First-principles data

ordered MgGa1.5Al0.5O4 (No. 44), Ge on the Ga site (6-fold site), 1 in every 6 substituted / DFT-LDA / ΔE_sub 2.5 eV
ZnCdMgO3 (No. 156), Cu on the Mg site, (0001)-oriented, in-plane biaxial strain of -1%, 1 of 4 sites doped / DFT (PBEsol) / ΔE_sub 4.9 eV
Ge7Si (Amm2), P substituting for Si, 1 in 4 / DFT (PBEsol) (remark: doubtful) / ΔE_sub 0.4 eV
WN (P3m1), O substituting for N, under +1.2% of biaxial strain in the (0001) plane, 1 in 18 / optB86b-vdW (remark: doubtful: it includes the strain energy of another functional's geometry) / ΔE_sub -0.5 eV
In4CN3 (Pm-3m), As substituting for C, 1 in 4 / MACE-MPA-0 (machine-learned potential) / ΔE_sub -0.7 eV
GaAl6P7 (Cm), Ti substituting for Al (site 3 of 6), 1 in 18 / DFT (r2SCAN) / ΔE_sub 0.9 eV
CuInSe2 (copper indium diselenide) (No. 115), Pb on the In site, 1 in every 8 substituted / DFT (r2SCAN) / ΔE_sub 1.2 eV
ordered Si0.5Sn0.5 (No. 156), Sb on the Sn site (next to 3 Si and 1 Sn), 1 in every 12 substituted / DFT (PBEsol) / ΔE_sub 0.7 eV
ordered AlAs0.75Sb0.25 (No. 25), Bi on the Sb site, 1 in every 4 substituted / SevenNet-0 (machine-learned potential) / ΔE_sub 0.7 eV
Al4CuW (No. 67), Li on the Cu site, 1 in every 6 substituted / SevenNet-l3i5 (machine-learned potential) / ΔE_sub 0.5 eV
ordered SnS1.25Se0.75 (No. 6), Cl on the Se site (site 3 of 3), 1 in every 6 substituted / PBE+D3(BJ) (remark: doubtful) / ΔE_sub -0.7 eV
SnTiS2Se2 (No. 156), Ga on the Sn site, 1 in every 4 substituted / PBE+D3(BJ) / ΔE_sub 0.3 eV